First-principles data

At the GGA-PBE level, m-zirconia (+1% isotropic strain within the (001) plane) (remark: doubtful) shows a hole effective mass (harmonic mean over directions) of 2.401 m0. At the RPBE level, orthorhombic HfWO5 (Pmn2_1) ([100] axis strained uniaxially by -1.5%) (remark: doubtful) shows a hole effective mass (harmonic mean over directions) of 1.581 m0. According to GGA-PBEsol, Ge3Si11 (Imm2) (at 6 GPa) (remark: doubtful: the gap is so narrow that the bands may be inverted) has a hole effective mass (harmonic mean over directions) of 0.201 m0. According to PBE+D3(BJ), monoclinic ordered SnS0.25Se1.75 (Pm) has a hole effective mass (harmonic mean over directions) of 0.599 m0.